First-principles data

* C (Fd-3m), Ni on C's site, charge +2, no free-carrier scattering, 1e20 defects/cm³: r2SCAN + T-matrix and Boltzmann transport (remark: this method missed its lab check on dopants that give free carriers) lattice thermal conductivity κ$_{L}$ at 300 K in the mass-only approximation for defect scattering 659 W/mK, κ$_{lat}$ at 300 K with the defect modeled as a pure force-constant perturbation 850 W/mK
* (101)-oriented alpha-cristobalite SiO$_{2}$ with 4.9 Q3 Si-OH surface sites per nm², gain peak (mostly the antisymmetric N-C stretch of CH2 bonded to C and N; the lower in wavenumber of 2 such) in the infrared difference spectrum (after less before, reacting groups only, field normal to the surface, 20 cm-1 line width) of the step O-H* + Hf(NEt2)4 → O-Hf(NEt2)3* + HNEt2, computational cell 1.6 nm² in area: r2SCAN+rVV10 (remark: not checked against measurements; the product may have lower forms) IR intensity gain per cell, expressed as a single line of equal peak height 19 km/mol
* SiO$_{2}$ on strained Si$_{0.5}$Ge$_{0.5}$(001), lattice-matched in-plane to Si, Si dangling bond (backed by two Si and one Ge, a model of the Pb1 centre) near the interface, 1.0 Å into the Si0.5Ge0.5 from interface 1, total charge -1, reaction: Si-H + H in a bond of the channel → bare Si + H2: HSE06 (remark: one path at one site in one model; the bonds that change differ from those named; the products have a lower arrangement; this method missed its lab check) activation energy for the reverse reaction, E$_{a}$,r 1.08 eV, ΔE = E$_{final}$ − E$_{initial}$ 0.17 eV
* tetragonal rutile tin(IV) oxide, N atom occupying an O lattice site (N$_\text{O}$), total spin moment of 1 μB in the 0 charge state and 0 μB in the -1 charge state: r2SCAN (remark: such energies were too low in their lab check) vertical electron photoionization energy of the defect in charge state -1 1.08 eV, vertical PL energy, valence band hole captured by the defect at q = -1 0.70 eV
* As in place of one Ta atom 3.3 Å below the N-terminated ε-TaN(10-11) surface: RPBE on rescaled rev-vdW-DF2 geometries (remark: the same calculation in rev-vdW-DF2 missed its lab check on pure metals) formation energy of substitutional As at the Ta site relative to AsH$_{3}$(g) − 3/2 H$_{2}$(g) and Ta(s) 3.93 eV
* bare Pt(111), ordered monolayer of the alcohol C10H5F17O (R-OH → RO* + ½ H2, R = 1H,1H,2H,2H-perfluorodecyl), 3 molecules per nm², 1 per cell: rev-vdW-DF2 (remark: not checked against measurements) energy change per molecule on reaction of the gas with the uncoated surface (negative if energy is released) -0.16 eV, reaction energy per unit area relative to the uncoated surface and gas-phase molecules (negative = favorable) -0.5 eV/nm², work function of the surface without the monolayer 5.98 eV
* C at an outer N lattice site in unsupported single-layer WSi$_{2}$N$_{4}$: HSE06 stable charge state at midgap Fermi level -1 e, highest stable charge state 0.00 e, lower limit of the stable charge-state range -1 e
* amorphous GaZnO_x (Ga/Zn = 5/1), Ga atom (neighbours O at 1.81, 1.82, 1.82 and 1.93 Å; nearest metal Ga at 2.87 Å; 3.09 Å from the defect) at an O vacancy with one H 2.2 Å away (charge 0; as H on metal; the missing O was bonded to 2 Ga and 1 Zn; the metals nearest to the vacant site are Ga at 1.8 Å, Ga at 2.0 Å, Zn at 2.4 Å, Ga at 3.1 Å and Ga at 3.1 Å): HSE06 on r2SCAN geometries (remark: a learned potential made the glass; this form is never the stable one in HSE06) s-orbital spin population in the atom's PAW sphere -0.002 electrons, atomic p spin population (PAW sphere) -0.003 electrons, d spin density integrated over the atom's PAW sphere 0.000 electrons